ordered Si0.5Ge0.5 (Pnnm) | DFT-HSE06 | calculated smallest direct gap 1.297 eV